Calculated properties

At the LAK level, a (110)-oriented B3 AlSb surface (13.1 Å film) shows a conduction band minimum below the vacuum level of 3.8 eV. When it is measured, the electron affinity is 3.65 eV (single crystal, (110) face, photoelectric threshold minus gap).